Hf2Zr3Se10 (space group C2/m), +1.5% uniaxial strain along [010] by WC -> theoretical bandgap energy 0.0 eV
TaCr₄CN₄ (space group No. 156) by PW91 -> theoretical bandgap energy 0.0 eV
LiHgP (space group No. 216), +3% biaxial strain in the (111) plane by HSE06 hybrid DFT (remark: doubtful: the gap is so narrow that the bands may be crossed or inverted) -> theoretical bandgap energy 0.1 eV
GaAl₂Sb₃ (space group No. 156) by GLLB-SC -> theoretical bandgap energy 0.8 eV
Sr₂TiZrO₆ (space group No. 123) by DFT (PBEsol) -> theoretical bandgap energy 1.8 eV
AuNiB (space group No. 31) by WC -> theoretical bandgap energy 0.0 eV
Ge₃Si (space group No. 160) by GW (G0W0 from PBE) -> theoretical bandgap energy 0.9 eV
V₂CO (space group No. 166), +2% biaxial strain in the (0001) plane, other dimensions held by DFT (PBEsol) -> theoretical bandgap energy 0.0 eV
YBiCr₂O₆ (space group No. 146) by BLYP -> theoretical bandgap energy 1.1 eV
CuAu-type CuInSe₂, +2% biaxial strain in the (001) plane, other dimensions held by r2SCAN meta-GGA -> theoretical bandgap energy 0.0 eV [measured: unstrained CuInSe2 (phase not stated): band gap = 1.05 eV (single crystal, 4.2 K, free-exciton line plus 7.5 meV binding energy, photoluminescence)]
Li₆CSe (space group No. 187), at 6 GPa by r2SCAN meta-GGA -> theoretical bandgap energy 0.0 eV
Ge₃Bi₂Te₆ (space group No. 160), -0.5% biaxial strain in the (0001) plane by rev-vdW-DF2 -> theoretical bandgap energy 0.0 eV [measured: unstrained Ge3Bi2Te6 (R-3m): band gap = 0.24 eV (0 K)]
Mg₃As₂ (space group No. 224), +1.6% biaxial strain in the (001) plane by PBE0 -> theoretical bandgap energy 1.9 eV [measured: unstrained Mg3As2 (cubic, Ia-3): band gap = 2.6 eV]
SiO₂ (space group No. 180) by B3LYP -> theoretical bandgap energy 7.6 eV [measured: SiO2 (amorphous, fused silica): band gap = 9.0 eV (298 K)]
Li₂HfF₆ (space group No. 162) by GW (G0W0 from PBE) -> theoretical bandgap energy 11.8 eV
InSe, 2D form by HSE06@PBE -> theoretical bandgap energy 2.3 eV
LaCrTeO₆ (space group No. 163) by HSE03 -> theoretical bandgap energy 3.8 eV
ZnCdSnO₃ (space group No. 99) by HSEsol -> theoretical bandgap energy 0.6 eV
K4HgAs2 (space group R-3m) by DFT (PBEsol) -> theoretical bandgap energy 0.7 eV
Ta₃V (space group No. 65), on the lattice of Ta3Nb by DFT (PBEsol) -> theoretical bandgap energy 0.0 eV
InGaAl2AsP2Sb (space group Pm), +1.5% shear strain between [001] and [010] by HSE06@PBE -> theoretical bandgap energy 0.9 eV
cubic antiperovskite Sr₃NP by HSE06@PBE -> theoretical bandgap energy 1.5 eV
In₂CO (space group No. 166), -2.4% uniaxial strain along [0001] by revTPSS -> theoretical bandgap energy 0.0 eV
W3MoSe5Te3 (space group P3m1), +3% shear strain between [11-20] and [0001] by rev-vdW-DF2 -> theoretical bandgap energy 0.6 eV